First-principles data

| Crystal | Space group | Case | Theory | Result |
|---|---|---|---|---|
| cubic Sc3ZrC3N | Pm-3m, #221 | - | r2SCAN meta-GGA | volume 12.5 Å³ per atom |
| tetragonal Cd4Mn5SbTe8 | I-4m2, #119 | - | r2SCAN+rVV10 | bulk modulus 42 GPa |
| orthorhombic GaTeBr | Pnnm, #58 | (010) surface | r2SCAN+rVV10 | ionization potential 6.60 eV |
| orthorhombic YScSi2O4N2 | Pbca, #61 | - | HSE06 hybrid DFT | theoretical band gap 4.60 eV |
| Tl4In8SnSi2Te19 | C2 | - | r2SCAN+rVV10 | volume 35.4 Å³ per atom |
| rhombohedral TaBe3 | R-3m, #166 | spin-orbit: if heavy | Ziman's formula (on r2SCAN's electron-phonon coupling, with PBEsol's spin-orbit correction) | rise of the phonon-limited resistivity with temperature at 300 K in r2SCAN, with any correction for spin-orbit coupling 0.470 % per K |
| cubic NiH2 (nickel(II) hydride) | Fm-3m, #225 | - | r2SCAN meta-GGA | formation energy 0.06 eV per atom |
| monoclinic Rb3Ca2VMo2O12 | C2/c, #15 | - | DD-RSH-CAM with spin-orbit coupling | theoretical band gap 6.95 eV |
| orthorhombic Rb2PtSe2 | Immm, #71 | temperature: 600, bands: hse06, carriers: electrons, doping: 19 | AMSET without the carriers' screening of phonons (r2SCAN's bands fitted to HSE06's, with spin-orbit coupling) | mobility of electrons at 600 K by AMSET 7 cm²/(V s); mobility of electrons at 600 K by AMSET along the second-best axis 7 cm²/(V s); share of polar phonons in the pure crystal's scattering of electrons at 600 K 97 %; rate at which polar phonons scatter electrons in the pure crystal at 600 K 371.8 per ps; mobility with 10¹⁹ electrons per cm³ at 600 K by AMSET 6 cm²/(V s); conductivity with 10¹⁹ electrons per cm³ at 600 K by AMSET 10 S/cm |
| Na4CaBi2 | P21/m | (11-1) surface | r2SCAN+rVV10 | surface energy 0.41 J/m² |
| triclinic TaAsO5 | P-1, #2 | temperature: 300 | Boltzmann equation in the hybrid HSE06 | mean lattice thermal conductivity at 300 K by the Boltzmann equation in HSE06 13.84 W/(m K); lattice thermal conductivity in HSE06 at 300 K in the worst direction 10.8 W/(m K); ratio of the best direction's lattice thermal conductivity to the worst's at 300 K by the Boltzmann equation in HSE06 1.58; mean width of the phonons, as a share of their frequency, at 300 K by the Boltzmann equation in HSE06 1.10 %; share of the lattice thermal conductivity that is tunnelling between modes at 300 K by the Boltzmann equation in HSE06 2.00 % |
| Hg4BeSe5 | I-4 | - | HSE06 hybrid DFT | theoretical band gap 0.61 eV |
| monoclinic Sr2CuTaO6 | C2/m, #12 | - | r2SCAN+U | formation energy -2.69 eV per atom |
| ReOsGaAl2Si | C2 | - | HSEsol | volume 13.4 Å³ per atom |
| orthorhombic Sr5La2Bi2MgAlO9 | Cmmm, #65 | - | r2SCAN, for the best-conducting or the mean polarisation | energy of the lowest plasmon for the best-conducting or the mean polarisation 2.06 eV |
| trigonal CaI2 (calcium diiodide) | P-3m1, #164 | - | r2SCAN+rVV10 | bulk modulus 14 GPa |
| Sr2TeF2 | I4/mmm | - | r2SCAN meta-GGA | bulk modulus 51 GPa |
| tetragonal MnAlSi | P4/nmm, #129 | - | DFT (PBEsol) | phonon-limited resistivity at 300 K along the best direction 31.28 μΩ cm; mean spin polarisation of a current that phonons alone scatter 84 %; size of the mean spin polarisation of a current that phonons alone scatter 84 %; largest spin polarisation along any direction of a current that phonons alone scatter 94 % |
| trigonal KGa5SnAsP5 | P3m1, #156 | (11-20) surface | r2SCAN meta-GGA | surface energy 0.82 J/m² |
| Sc11Rh4Al9 | Cmmm | - | r2SCAN meta-GGA | formation energy -0.71 eV per atom |
| monoclinic K2Ti4O9 (potassium tetratitanate) | C2/m, #12 | - | r2SCAN+U | shear modulus 38 GPa; Young's modulus 97 GPa |
| tetragonal Y3S4 | I4/mmm, #139 | (100) surface | r2SCAN meta-GGA | surface energy 0.56 J/m² |
| orthorhombic CdZn2Se3 | Cmc21, #36 | (310) surface | r2SCAN+rVV10 | surface energy 0.48 J/m² |
| rhombohedral BaPbHf2B4O12 | R-3, #148 | temperature: 300 | Boltzmann equation in PET-MAD, on a structure that the potential relaxed and DFT didn't | share of the lattice thermal conductivity that is tunnelling between modes at 300 K by the Boltzmann equation in a learned potential 27.07 %; share of the heat-carrying phonons' scattering that is by four-phonon collisions at 300 K by the Boltzmann equation in a learned potential 18.2 %; free path beyond which half of the heat is carried at 300 K by the Boltzmann equation in a learned potential 4.7 nm; lattice thermal conductivity along a at 300 K by the Boltzmann equation in a learned potential 1.87 W/(m K); lattice thermal conductivity along b at 300 K by the Boltzmann equation in a learned potential 1.87 W/(m K); lattice thermal conductivity along c at 300 K by the Boltzmann equation in a learned potential 1.19 W/(m K) |
| orthorhombic VO2 (vanadium(IV) oxide) | Pbcn, #60 | j: 0.9, double counting: following, bands: r2scan, kelvin: 600 | r2SCAN+DMFT at 600 K with J = 0.9 eV | resistivity's change with a tenth of the assumed scattering rate 11 %; paramagnet's electronic thermal conductivity at 600 K by DMFT 2.8 W/(m K) |
| tetragonal Ca2YC6 | I4/mmm, #139 | - | DFT (PBEsol) | shear modulus 33 GPa; Young's modulus 88 GPa |
| TiTc2Si | Fm-3m | - | r2SCAN meta-GGA | formation energy -0.59 eV per atom |
| rhombohedral CoGa(BO3)2 | R-3, #148 | temperature: 300 | r2SCAN+U | lattice thermal conductivity along c at 300 K by the Boltzmann equation in r2SCAN+U 26.66 W/(m K) |
| Mn17Fe12 | I-43m | - | r2SCAN meta-GGA | net magnetic moment 0.21 μB per atom |
| tetragonal yttrium disilicide | - | - | DFT (PBEsol) | net magnetic moment 0.00 μB per atom |
| monoclinic Dy2ScAlO6 | P21/c, #14 | - | r2SCAN+rVV10 | volume 11.1 Å³ per atom |
| monoclinic Bi2Ir2O7 (bismuth iridate) | P21, #4 | - | Meep, on r2SCAN | wire-grid extinction ratio at 248 nm 29.1 dB; wire-grid transmittance at 248 nm 47 % |